Calculated properties

When Ta2HfW5 [P-4m2] is calculated with BEEF-vdW, the density of states N(E) averaged over approximately E<sub>F</sub> ± 0.2 eV is 0.764 states/eV per atom.

When Hf3TiCN3 [Pmm2] is calculated with r2SCAN (remark: doubtful: the k-mesh, or the interpolation on it, may be too coarse), the density of states N(E) averaged over approximately E<sub>F</sub> ± 0.2 eV is 0.317 states/eV per atom.

We ran r2SCAN on Cd3 In1 Zn1 [Cm] and found that its density of states N(E) averaged over approximately E<sub>F</sub> ± 0.2 eV is 0.362 states/eV per atom.

When Ir1 Si3 Ti2 [P4/mmm] is calculated with r2SCAN, the density of states N(E) averaged over approximately E<sub>F</sub> ± 0.2 eV is 0.495 states/eV per atom, the polarization-averaged intraband plasma energy is 4.113 eV, the in-plane Drude plasma frequency is 4.324 eV, the ħω_p,c is 3.653 eV, the ρ × λ (directional average) is 13.58 10⁻¹⁶ Ω m² and the ρλ figure of merit for basal-plane transport is 11.99 10⁻¹⁶ Ω m².

When C1 Hf1 Te1 Zr1 [P-6m2] is calculated with vdW-DF-C09, the density of states N(E) averaged over approximately E<sub>F</sub> ± 0.2 eV is 0.229 states/eV per atom.

When O1 P2 Zr2 [C2/m] (-2% biaxial strain in the (100) plane) is calculated with HSE06, the density of states N(E) averaged over approximately E<sub>F</sub> ± 0.2 eV is 0.112 states/eV per atom, the E<sub>strain</sub> is 11.16 meV atom⁻¹ and the average in-plane stress (tensile positive) is -4.928 GPa.

We ran HSE06 on D1a WNi<sub>4</sub> (+2.4% uniaxial strain along [110]) and found that its density of states N(E) averaged over approximately E<sub>F</sub> ± 0.2 eV is 0.502 states/eV per atom, its E<sub>strain</sub> is 4.532 meV atom⁻¹ and its axial stress under uniaxial loading (tensile positive) is 5.380 GPa.

We ran HSE06 on Ni3 Sn4 [C2/m] and found that its density of states N(E) averaged over approximately E<sub>F</sub> ± 0.2 eV is 0.294 states/eV per atom.

When Nb4 Ta3 [I4/mmm] (-1.5% biaxial strain in the (110) plane) is calculated with PBEsol, the density of states N(E) averaged over approximately E<sub>F</sub> ± 0.2 eV is 1.448 states/eV per atom, the E<sub>strain</sub> is 5.420 meV atom⁻¹ and the average in-plane stress (tensile positive) is -3.422 GPa.

We ran PBEsol on ordered TiSe<sub>0.5</sub>S<sub>0.5</sub> [Imma] and found that its density of states N(E) averaged over approximately E<sub>F</sub> ± 0.2 eV is 0.729 states/eV per atom.

We ran vdW-DF3-opt2 on Ag1 In5 [P4/mmm] and found that its density of states N(E) averaged over approximately E<sub>F</sub> ± 0.2 eV is 0.443 states/eV per atom.

We ran HSE06 on Ba1 Ga5 [P6/mmm] and found that its density of states N(E) averaged over approximately E<sub>F</sub> ± 0.2 eV is 0.419 states/eV per atom.

When TiRh2Cu [P4/mmm] is calculated with PBEsol+SOC, the density of states N(E) averaged over approximately E<sub>F</sub> ± 0.2 eV is 0.932 states/eV per atom and the average Fermi velocity is 2.653 10⁵ m/s.

We ran HISS on N5 Nb2 Ta1 Ti2 [P3m1] and found that its density of states N(E) averaged over approximately E<sub>F</sub> ± 0.2 eV is 0.367 states/eV per atom.

When Pd1 Pt1 [I4<sub>1</sub>/amd] is calculated with LDA, the density of states N(E) averaged over approximately E<sub>F</sub> ± 0.2 eV is 1.887 states/eV per atom and the average Fermi velocity is 2.978 10⁵ m/s.

We ran AM05 on BaMgGe [P4/nmm] and found that its density of states N(E) averaged over approximately E<sub>F</sub> ± 0.2 eV is 0.110 states/eV per atom.

We ran MS2 on C1 N1 Nb2 [Cmc2<sub>1</sub>] and found that its density of states N(E) averaged over approximately E<sub>F</sub> ± 0.2 eV is 0.532 states/eV per atom.

We ran r2SCAN on Al1 Pt1 Sr2 [R3m] (-2% uniaxial strain along [11-20]) and found that its density of states N(E) averaged over approximately E<sub>F</sub> ± 0.2 eV is 0.765 states/eV per atom, its average Fermi velocity is 4.477 10⁵ m/s, its E<sub>strain</sub> is 0.520 meV atom⁻¹ and its axial stress under uniaxial loading (tensile positive) is -0.262 GPa.

When RuSi [Pnma] is calculated with rVV10, the density of states N(E) averaged over approximately E<sub>F</sub> ± 0.2 eV is 0.691 states/eV per atom.

We ran PBEsol on Au2 Hf1 Zn1 [Fm-3m] and found that its density of states N(E) averaged over approximately E<sub>F</sub> ± 0.2 eV is 0.408 states/eV per atom, its average Fermi velocity is 7.267 10⁵ m/s, its polarization-averaged intraband plasma energy is 6.004 eV and its ρ × λ (directional average) is 11.11 10⁻¹⁶ Ω m².

When Al5 Pt1 Ru4 [P4/mmm] is calculated with LDA, the density of states N(E) averaged over approximately E<sub>F</sub> ± 0.2 eV is 0.619 states/eV per atom.

When Hf1 Mo3 Nb2 [P4/mmm] is calculated with HSE06, the density of states N(E) averaged over approximately E<sub>F</sub> ± 0.2 eV is 0.903 states/eV per atom.

When In1 Ni1 Sn1 [Imma] is calculated with r2SCAN, the density of states N(E) averaged over approximately E<sub>F</sub> ± 0.2 eV is 0.442 states/eV per atom, the polarization-averaged intraband plasma energy is 6.100 eV and the ρ × λ (directional average) is 11.40 10⁻¹⁶ Ω m².

When Hf2S [P63/mmc] (+1.5% biaxial strain in the (0001) plane, other dimensions held) is calculated with HSE06, the density of states N(E) averaged over approximately E<sub>F</sub> ± 0.2 eV is 0.313 states/eV per atom, the E<sub>strain</sub> is 8.212 meV atom⁻¹ and the average in-plane stress (tensile positive) is 4.402 GPa.